Computed values

When monoclinic CoP2O7 in P21/c (double counting: following, bands: pbesol, kelvin: 600, wavelength: 633) is calculated with PBEsol+DMFT at 600 K with a U on the anions, the E_g from paramagnetic DMFT optics is 0.3 eV, the reflectivity at 633 nm (DMFT) is 17 %, the absorption coefficient at a wavelength of 633 nm from dynamical mean-field theory is 8.7 per μm, the photon energy at which an insulator's DMFT absorption coefficient reaches 5 μm⁻¹ is 1.8 eV and the DMFT-calculated solar absorptivity of the insulator at a film thickness of 200 nm is 59 %.
We ran r²SCAN on monoclinic Li3LuI6 in C2 and found that its heat of formation is -1.44 eV/atom.
When monoclinic HgBe2Te3 in Cc (temperature: 300) is calculated with GGA-PBEsol, the lattice thermal conductivity along the most conductive direction at 300 K from the Boltzmann transport equation with PBEsol is 4.08 W/(m K), the PBEsol-BTE mean phonon thermal conductivity at 300 K neglecting phonon-isotope scattering is 3.85 W/(m K), the four-phonon scattering fraction for heat-carrying phonons at 300 K (BTE, PBEsol) is 12.9 %, the Λ_50 (PBEsol phonon BTE, 300 K) is 270.1 nm, the κ_lat (a axis, 300 K, PBEsol BTE) is 3.97 W/(m K) and the PBEsol phonon thermal conductivity in the b direction at 300 K from Boltzmann transport theory is 3.53 W/(m K).
We ran r²SCAN+D4 on trigonal Bi4GeS4 in P-3m1 and found that its volume is 27.1 Å³ per atom.
When Cu2Ag3 in P4/nmm is calculated with r²SCAN, the heat of formation is 0.04 eV/atom.
We ran r²SCAN on Ga4SnSb2Te in I-4 and found that its ion-clamped dielectric constant (r²SCAN) is 15.93.
When Zr3SnO8 in P-43m is calculated with HSE06, the net magnetic moment μ is 0.00 μB per atom.
We ran r²SCAN+rVV10 on monoclinic RbSnH in P21/m and found that its frequency of the highest optical mode at q = 0 neglecting LO–TO splitting is 1540 cm⁻¹, its Raman scattering efficiency of the strongest peak in the 120–400 cm⁻¹ range is 6658.1 10⁻⁹ per cm and steradian, its fraction of the full spectrum's integrated Raman intensity due to the strongest line from 120 to 400 cm⁻¹ is 27 % and its differential Raman cross-section per unit volume summed over all non-LO lines between 120 and 400 cm⁻¹ is 11912.5 10⁻⁹ per cm and steradian.